We ran r²SCAN molecular dynamics on the recoil ejection of F from the surface of Si(100)-(2×1), with one H on each dimer atom, then modified (H replaced by F: 5.1 per nm²) (kick along the outward normal to the F atom, which has 1 F-Si bond to the surface and is outermost, 1.18 nm² cell at 0 K, one trajectory after a recoil of 6.846 eV) and found that its surface-normal KE of F (t = 6.76 fs) is 5.19 eV, its surface-normal KE of F (t = 14.92 fs) is 3.26 eV, its surface-normal KE of F (t = 23.92 fs) is 2.02 eV, its surface-normal KE of F (t = 35.92 fs) is 1.27 eV and its surface-normal KE of F (t = 52.42 fs) is 0.84 eV.